Computed values

We ran r2SCAN+rVV10 on SrNiF6 (R-3m) (biaxial ε_∥ = -1.5%, (11-20) plane) and found that its strain-induced change in total energy is 2.502 meV per atom and its average in-plane stress (tensile positive) is -2.362 GPa.
We ran PBEsol on TiGeO4 (I-4m2) (biaxial ε_∥ = -1%, (001) plane) and found that its strain-induced change in total energy is 2.029 meV per atom and its average in-plane stress (tensile positive) is -3.032 GPa.
We ran PBEsol on In5Ga2Sb3As4 (R3m) (under uniaxial strain of -1.2% in the [0001] direction) and found that its strain-induced change in total energy is 1.110 meV per atom and its σ (uniaxial, tension positive) is -1.001 GPa.
When CdHg5S2Se4 (P1) (biaxial ε_∥ = +1%, (001) plane) is calculated with optPBE-vdW, the strain-induced change in total energy is 1.041 meV per atom and the average in-plane stress (tensile positive) is 0.604 GPa.
When TlScF6 (R-3) (under uniaxial strain of +3.6% in the [0001] direction) is calculated with WC, the strain-induced change in total energy is 2.662 meV per atom and the σ (uniaxial, tension positive) is 1.178 GPa.
When zincblende GaAs (under uniaxial strain of +1.2% in the [111] direction) is calculated with MS2, the strain-induced change in total energy is 1.423 meV per atom and the σ (uniaxial, tension positive) is 1.609 GPa.
When Cu2InGaS4 (I-4) (shear strain of +1.8% between the [001] and [110] directions) is calculated with r2SCAN+D3(BJ)-ATM, the strain-induced change in total energy is 0.904 meV per atom and the shear stress is 0.819 GPa.
When half-Heusler ZrNiGe (under biaxial strain of +3% in the (001) plane, other dimensions fixed) is calculated with SG4, the strain-induced change in total energy is 30.20 meV per atom and the average in-plane stress (tensile positive) is 9.291 GPa.
When Fr2AgAsCl6 (Fm-3m) (biaxial ε_∥ = +1.2%, (001) plane) is calculated with PBEsol, the strain-induced change in total energy is 1.145 meV per atom and the average in-plane stress (tensile positive) is 0.525 GPa.
When GaAlN2 (P-4m2) (-0.8% biaxial strain in the (001) plane) is calculated with PET-OMat-S (machine-learned potential), the strain-induced change in total energy is 1.248 meV per atom and the average in-plane stress (tensile positive) is -2.255 GPa.
When Al2Se3 (Cc) (-2% biaxial strain in the (001) plane) is calculated with PBEsol, the strain-induced change in total energy is 4.568 meV per atom and the average in-plane stress (tensile positive) is -1.604 GPa.
We ran r2SCAN-L on Ga3P2As (P3m1) (+3% biaxial strain in the (0001) plane, other dimensions held) and found that its strain-induced change in total energy is 24.41 meV per atom and its average in-plane stress (tensile positive) is 5.074 GPa.
We ran PET-OMat-S+D3(BJ) (machine-learned potential) on SnPtS4 (P-3m1) (under uniaxial strain of +1.5% in the [1-100] direction) and found that its strain-induced change in total energy is 1.818 meV per atom and its σ (uniaxial, tension positive) is 1.979 GPa.
We ran GFN1-xTB (tight binding) on Pb6CdSTe6 (R3m) (biaxial ε_∥ = -0.75%, (0001) plane) and found that its strain-induced change in total energy is 0.683 meV per atom and its average in-plane stress (tensile positive) is -0.513 GPa.
When AgCuZnGeTe4 (I-4) (+1.5% biaxial strain in the (001) plane) is calculated with HSE06, the strain-induced change in total energy is 2.264 meV per atom and the average in-plane stress (tensile positive) is 0.827 GPa.
When zincblende AlSb (biaxial ε_∥ = +0.8%, (110) plane) is calculated with r2SCAN, the strain-induced change in total energy is 1.380 meV per atom and the average in-plane stress (tensile positive) is 0.924 GPa.
When BeCdSeTe (Pmm2) (+1% uniaxial strain along [001]) is calculated with PBEsol, the strain-induced change in total energy is 0.386 meV per atom and the σ (uniaxial, tension positive) is 0.515 GPa.
When B3 MgTe (under uniaxial strain of +2% in the [110] direction) is calculated with AM05, the strain-induced change in total energy is 2.102 meV per atom and the σ (uniaxial, tension positive) is 0.707 GPa.
When MgSeO4 (I-4) (biaxial ε_∥ = +1.5%, (001) plane) is calculated with r2SCAN, the strain-induced change in total energy is 0.403 meV per atom and the average in-plane stress (tensile positive) is 0.233 GPa.
We ran PET-OMAD-S (machine-learned potential) on chalcopyrite ZnGeAs2 (I-42d) (biaxial ε_∥ = +2.4%, (001) plane) and found that its strain-induced change in total energy is 7.925 meV per atom and its average in-plane stress (tensile positive) is 2.224 GPa.
We ran HSE06 on L21 MnFe2Si (under uniaxial strain of -1.5% in the [001] direction) (remark: doubtful) and found that its strain-induced change in total energy is -106.3 meV per atom and its σ (uniaxial, tension positive) is 8.570 GPa.
When GeTe2 (Fdd2) (biaxial ε_∥ = +3%, (001) plane) is calculated with PET-OMat-S+D3(BJ) (machine-learned potential), the strain-induced change in total energy is 5.757 meV per atom and the average in-plane stress (tensile positive) is 0.839 GPa.
We ran r2SCAN on Be2CdZn2S5 (R3m) (under biaxial strain of +3% in the (11-20) plane, other dimensions fixed) and found that its strain-induced change in total energy is 18.86 meV per atom and its average in-plane stress (tensile positive) is 5.077 GPa.
We ran PET-OMat-S (machine-learned potential) on PdNi2Al (P4/mmm) (under uniaxial strain of -0.5% in the [001] direction) and found that its strain-induced change in total energy is 0.119 meV per atom and its σ (uniaxial, tension positive) is -0.615 GPa.